With GGA-PBEsol, we obtain for the Mg5 S4 Te1(100) surface in #119 (slab thickness = 6.2 Å) a surface energy of 0.57 J/m².